Simulation summary

Crystal & Symmetry & Method & Result & observed \\
\hline
Lu$_3$BiMo$_2$O$_{12}$ & P2, #3 & r²SCAN+U & density ρ 8.40 g cm⁻³; energy above the lowest-energy combination of other phases 28 meV atom⁻¹ & - \\
CaPr$_3$Zn$_2$ & P4/mmm, #123 & DFT-r2SCAN & density ρ 5.45 g cm⁻³; energy above the lowest-energy combination of other phases 6 meV atom⁻¹; density of states at the Fermi level 0.34 per eV per atom & - \\
MgBeTe$_2$ & I$\bar{4}$2d, #122 & DFT-r2SCAN & density ρ 4.32 g cm⁻³; cohesive energy 3.24 eV atom⁻¹ & - \\
SrO2 & Cmce & rev-vdW-DF2 & density ρ 4.54 g cm⁻³; energy above the lowest-energy combination of other phases 22 meV atom⁻¹ & SrO2 (I4/mmm): density 4.78 g/cm³ \\
CdZnSbAs & Pca2$_1$, #29 & DFT-r2SCAN & density ρ 6.48 g cm⁻³; energy above the lowest-energy combination of other phases 51 meV atom⁻¹; cohesive energy 2.10 eV atom⁻¹ & - \\
BaDy2O4 & Pnma & DFT-r2SCAN & density ρ 8.03 g cm⁻³; energy above the lowest-energy combination of other phases -26 meV atom⁻¹ & - \\
Pt$_2$Se$_3$ & R$\bar{3}$m, #166 & rev-vdW-DF2 & density ρ 10.30 g cm⁻³; energy above the lowest-energy combination of other phases 7 meV atom⁻¹; density of states at the Fermi level 0.30 per eV per atom & - \\
Y3Ge7 & Cmmm & DFT-r2SCAN & density ρ 6.23 g cm⁻³; energy above the lowest-energy combination of other phases 84 meV atom⁻¹; cohesive energy 4.49 eV atom⁻¹; density of states at the Fermi level 0.33 per eV per atom & - \\
Pr$_3$Os$_4$Al$_{12}$ & P6$_3$/mmc, #194 & DFT-r2SCAN & density ρ 7.55 g cm⁻³; energy above the lowest-energy combination of other phases -25 meV atom⁻¹; density of states at the Fermi level 0.41 per eV per atom & - \\
ZrBeB & P63/mmc & DFT-r2SCAN & density ρ 5.24 g cm⁻³; energy above the lowest-energy combination of other phases 20 meV atom⁻¹; cohesive energy 5.86 eV atom⁻¹; density of states at the Fermi level 0.36 per eV per atom & - \\
Li$_5$MgVNiAs$_4$ & I222, #23 & r²SCAN+rVV10 & density ρ 3.79 g cm⁻³; cohesive energy 3.33 eV atom⁻¹ & - \\
Pd$_8$AuGe$_2$ & C2/m, #12 & DFT-r2SCAN & density ρ 11.78 g cm⁻³; energy above the lowest-energy combination of other phases 24 meV atom⁻¹; cohesive energy 4.32 eV atom⁻¹; density of states at the Fermi level 0.36 per eV per atom & - \\
PbSnSb$_2$Te$_2$ & P3m1, #156 & r²SCAN+rVV10 & density ρ 7.01 g cm⁻³; energy above the lowest-energy combination of other phases 36 meV atom⁻¹; cohesive energy 3.08 eV atom⁻¹ & - \\
TaO(PO$_4$) (tantalum oxide phosphate) & Imm2, #44 & DFT-r2SCAN & density ρ 5.89 g cm⁻³; cohesive energy 6.43 eV atom⁻¹ & - \\
KZnAlAs2 & P3m1 & r²SCAN+rVV10 & density ρ 3.98 g cm⁻³; energy above the lowest-energy combination of other phases -17 meV atom⁻¹; cohesive energy 3.11 eV atom⁻¹ & - \\
Rh2Ir & Immm & DFT-r2SCAN & density ρ 15.90 g cm⁻³; energy above the lowest-energy combination of other phases -2 meV atom⁻¹; cohesive energy 6.03 eV atom⁻¹; density of states at the Fermi level 1.04 per eV per atom & - \\
Sb$_2$O$_5$ (antimonic oxide) & C2/c, #15 & DFT-r2SCAN & density ρ 6.63 g cm⁻³; energy above the lowest-energy combination of other phases -121 meV atom⁻¹; cohesive energy 4.13 eV atom⁻¹ & density 6.7 g/cm³, cohesive energy 4.2 eV per atom \\
CsPbSb & C2/m, #12 & DFT-r2SCAN & density ρ 5.90 g cm⁻³; energy above the lowest-energy combination of other phases -56 meV atom⁻¹; cohesive energy 2.49 eV atom⁻¹; density of states at the Fermi level 0.12 per eV per atom & - \\
Sr$_3$BiN & P6$_3$/mmc, #194 & r²SCAN+rVV10 & density ρ 5.55 g cm⁻³; cohesive energy 3.73 eV atom⁻¹ & - \\
La$_2$AcTa$_3$O$_{12}$ & Cmc2$_1$, #36 & DFT-r2SCAN & density ρ 8.24 g cm⁻³; energy above the lowest-energy combination of other phases 4 meV atom⁻¹; cohesive energy 7.37 eV atom⁻¹ & - \\
Zn2SnAs2Se & I-4m2 & DFT-r2SCAN & density ρ 5.41 g cm⁻³; energy above the lowest-energy combination of other phases 10 meV atom⁻¹; cohesive energy 2.86 eV atom⁻¹ & - \\
Li$_2$Mn$_3$Co$_3$NiGe$_3$ & Imm2, #44 & DFT-r2SCAN & density ρ 7.37 g cm⁻³; energy above the lowest-energy combination of other phases 86 meV atom⁻¹; cohesive energy 3.85 eV atom⁻¹; density of states at the Fermi level 0.45 per eV per atom & - \\
PbTh2O2 & I4/mmm & DFT-r2SCAN & density ρ 11.07 g cm⁻³; energy above the lowest-energy combination of other phases 6 meV atom⁻¹; cohesive energy 6.78 eV atom⁻¹; density of states at the Fermi level 0.12 per eV per atom & - \\
La$_2$Si$_2$P$_5$H & P2$_1$, #4 & DFT-r2SCAN & density ρ 3.95 g cm⁻³; energy above the lowest-energy combination of other phases -1 meV atom⁻¹; cohesive energy 4.49 eV atom⁻¹ & - \\